Simulation summary

When Br3KYb (Pm-3m, cubic) is calculated with DFT (PBEsol), the B_0 is 25 GPa.
When Ge2NbSi4W2 (Fmm2, orthorhombic) is calculated with PET-OMat-S (machine-learned potential), the B_0 is 183 GPa.
When NiRu2Ti (P4/mmm, tetragonal) (at the lattice parameters of WRu2Ni) is calculated with r2SCAN meta-GGA, the B_0 is 234 GPa.
When Br2KTl (R-3m, rhombohedral) is calculated with HSE06 hybrid DFT, the B_0 is 16 GPa.
We ran PET-OMat-S (machine-learned potential) on Ag5Zn4 (I4/mmm, tetragonal) and found that its B_0 is 80 GPa.
When As4CaLaMn4 (P4/mmm, tetragonal) is calculated with SevenNet-0 (machine-learned potential), the B_0 is 50 GPa.
When NbS6Sn2 (C2/m, monoclinic) (at the lattice parameters of VSn2S6) is calculated with rVV10, the B_0 is 48 GPa.
We ran r2SCAN meta-GGA on As2CdCuLa (P3m1, trigonal) and found that its B_0 is 61 GPa.